Calculated properties

Task: estimate the DFT (r2SCAN) result for Ru substituted on the Cu sublattice at the Al-terminated θ-CuAl₂(001) ‖ N-terminated WC-type TaN(0001) coincidence interface (lowest-energy site, one solute atom per 1.08 nm², 3:15 surface unit cell match, twist angle 15°, TaN strain 0.1% and -3.7%) (remark: an idealized interface, with no sites tried inside the TaN).
Answer: distance from the Ru solute to the nearest Al atom 2.53 Å, distance from the Ru solute to the nearest Cu atom 2.54 Å and Voronoi volume VV of solute Ru 14.0 Å3